Calculated properties

compound; symmetry; case; functional; remark; result; expt.
V2GaC; P63/mmc; +2.4% uniaxial strain along [11-20]; HSE06; -; average volume per atom 11.7 Å^3/atom; -
Rh4Pt3Ir; R-3m, #166; at 3 GPa; HSE06; -; average volume per atom 14.0 Å^3/atom; -
In4S2Te3Se; P1, #1; -; r²SCAN; -; "highest zone-center phonon frequency of the computed cell 336.9 1/cm; mixing enthalpy with respect to Imm2 In2STe2 and Imm2 In2SSe2 5.056 meV atom⁻¹"; -
Fe3GaSi2; P6/mmm; -; TM; -; net magnetization 0.00 Bohr magnetons per atom; -
AlGaTeS; P3m1, #156; -1.6% biaxial strain in the (0001) plane; rev-vdW-DF2; -; average volume per atom 25.9 Å^3/atom; -
D03-ordered AlFe3; -; -1% biaxial strain in the (001) plane; TASK; -; net magnetization 1.98 Bohr magnetons per atom; unstrained AlFe3 (Fm-3m): saturation moment per atom = 1.3 μB
Al2Ni3Co; P2/m, #10; -; r²SCAN; -; "density 6.987 g/cm³; mean nearest-neighbour distance 2.458 Å; cell parameter a 4.133 Å; b 2.722 Å; lattice constant c 6.193 Å; conventional unit cell angle β 99.68 deg"; -
Nb4W2C5Si; P3m1, #156; -; optB88-vdW; doubtful: it includes the strain energy of another functional's geometry; enthalpy of formation -0.24 eV atom⁻¹; -
NaHF; C2/m; -; HSE06; -; theoretical minimum vertical band gap 8.363 eV; -
BaHfF6; R-3m; -; PET-MAD-S 1.6 (machine-learned potential); without LO-TO splitting; highest phonon wavenumber at q = 0 (without LO–TO splitting) 601 1/cm; -
CdMgSe2; P-4m2, #115; -1.5% biaxial strain in the (100) plane; r²SCAN; without LO-TO splitting; highest phonon wavenumber at q = 0 (without LO–TO splitting) 315 1/cm; -
Sc2TeS; R-3m, #166; -; PBEsol; -; "lowest optical-branch frequency at the BZ center (negative for an imaginary mode) 135.7 1/cm; phonon resistivity ρ_ph perpendicular to c at T = 300 K 40.70 μΩ·cm; e-ph resistivity at 300 K (I ∥ c) 206.5 μΩ·cm; e-ph coupling constant 0.322; electronic mean free path at T = 300 K 8.703 nm"; -